Computed values

| Compound | System | Method | Remark | Average high-frequency dielectric constant ε∞ |
|---|---|---|---|---|
| Be-substituted polar orthorhombic HfO2 with Be on 6.25% of cation sites and 3.12% of the O sites vacant to compensate it | stress-free, one quasi-random Hf30Be2O62 cell | DFT (PBEsol) | not checked against measurements | 4.95 |
| t-phase HfO2 (P42/nmc) with 3.12% Ca (cation-site basis) and 1.56% compensating O vacancies (O-site basis) | clamped to the polar phase's (111) plane at 0% biaxial strain, in its own lowest orientation, one quasi-random Hf31CaO63 cell | DFT (PBEsol) | not checked against measurements; the tetragonal cell is distorted, and is tetragonal only on average | 5.09 |
| charge-compensated Y/Si co-doped polar orthorhombic ZrO2 (Pca2_1) with Y on 6.25% and Si on 3.12% of cation sites and vacancies on 1.56% of O sites | stress-free, one quasi-random Zr29Y2SiO63 cell | DFT (PBEsol) | not checked against measurements | 5.35 |
| t-phase Hf0.5Zr0.5O2 (P42/nmc) with 6.25% Ca (cation-site basis) and 3.12% compensating O vacancies (O-site basis) | clamped to the polar phase's (111) plane at +2% biaxial strain, in its own lowest orientation, one quasi-random Hf15Zr15Ca2O62 cell | r²SCAN+rVV10 | not checked against measurements; the tetragonal cell is distorted, and is tetragonal only on average | 4.76 |